Computed values

Within DFT (r2SCAN), tetragonal PtCuAu (I4mm, tetragonal) is found to have a stiffness matrix element C11 of 266 GPa, a stiffness matrix element C12 of 147 GPa, a stiffness matrix element C13 of 178 GPa, a stiffness matrix element C33 of 206 GPa, a stiffness matrix element C44 of 72.8 GPa and a stiffness matrix element C66 of 46.3 GPa.
Within DFT (r2SCAN), rhombohedral LaRuPd2Al4 (R-3m, rhombohedral) is found to have a stiffness matrix element C11 of 224 GPa, a stiffness matrix element C12 of 81.2 GPa, a stiffness matrix element C13 of 55.7 GPa, a stiffness matrix element C33 of 139 GPa, a stiffness matrix element C44 of 61.4 GPa and a stiffness matrix element C14 of -21.9 GPa.
triclinic Mg2Zn4Ga3 (P-1, triclinic) was studied in DFT (r2SCAN), where its stiffness matrix element C45 equals 0.2 GPa, its stiffness matrix element C46 equals 0.4 GPa and its stiffness matrix element C56 equals 3.9 GPa.
monoclinic Dy2GeO5 (C2/c, monoclinic) was studied in DFT (r2SCAN), where its stiffness matrix element C46 equals 16.0 GPa.
monoclinic Ba3Pd4In2 (C2/m, monoclinic) was studied in DFT (r2SCAN), where its stiffness matrix element C46 equals 2.8 GPa.
Within DFT (r2SCAN), L12 LaTl3 (Pm-3m) is found to have a stiffness matrix element C11 of 73.6 GPa, a stiffness matrix element C12 of 38.8 GPa and a stiffness matrix element C44 of 24.9 GPa.
monoclinic Y5HfP6 (C2/m, monoclinic) was studied in DFT (r2SCAN), where its stiffness matrix element C11 equals 189 GPa, its stiffness matrix element C12 equals 47.2 GPa, its stiffness matrix element C13 equals 61.2 GPa, its stiffness matrix element C22 equals 190 GPa, its stiffness matrix element C23 equals 61.9 GPa and its stiffness matrix element C33 equals 175 GPa.
Within r²SCAN+U, triclinic FeVO4·H2O (P-1, triclinic) is found to have a stiffness matrix element C45 of 1.6 GPa, a stiffness matrix element C46 of -2.2 GPa and a stiffness matrix element C56 of -0.5 GPa.
triclinic C7H4FeN3O2S2 (P-1, triclinic) was studied in r²SCAN+rVV10, where its stiffness matrix element C11 equals 16.1 GPa, its stiffness matrix element C12 equals 4.1 GPa, its stiffness matrix element C13 equals 10.1 GPa, its stiffness matrix element C22 equals 36.0 GPa, its stiffness matrix element C23 equals 6.7 GPa and its stiffness matrix element C33 equals 25.6 GPa.
Within r²SCAN+U, monoclinic CoMnO4 (C2/c, monoclinic) is found to have a stiffness matrix element C11 of 183 GPa, a stiffness matrix element C12 of 81.7 GPa, a stiffness matrix element C13 of 77.6 GPa, a stiffness matrix element C22 of 181 GPa, a stiffness matrix element C23 of 75.2 GPa and a stiffness matrix element C33 of 187 GPa.
hexagonal Ba2SrAu6 (P6/mmm, hexagonal) was studied in DFT (r2SCAN), where its stiffness matrix element C11 equals 99.0 GPa, its stiffness matrix element C12 equals 70.8 GPa, its stiffness matrix element C13 equals 34.7 GPa, its stiffness matrix element C33 equals 50.2 GPa and its stiffness matrix element C44 equals 20.9 GPa.
Y4Zr3O12 (P1) was studied in DFT (r2SCAN), where its stiffness matrix element C44 equals 90.0 GPa, its stiffness matrix element C55 equals 89.5 GPa, its stiffness matrix element C66 equals 93.1 GPa, its stiffness matrix element C14 equals -8.5 GPa, its stiffness matrix element C15 equals -0.5 GPa and its stiffness matrix element C16 equals 2.2 GPa.